First-principles data

LuFe2O4 (R-3m) was studied in BEEF-vdW, where its local spin moment on Fe equals 3.44 μ_B. Within r2SCAN meta-GGA, Bi3FeMo2O12 (C2/c) is found to have a local spin moment on Fe of 3.74 μ_B. Fe2MnGa (Fm-3m) was studied in optB86b-vdW, where its local spin moment on Fe equals 0.01 μ_B and its local spin moment on Mn equals 2.27 μ_B. pyrite FeS2 was studied in vdW-DF2, where its local spin moment on Fe equals 0.00 μ_B.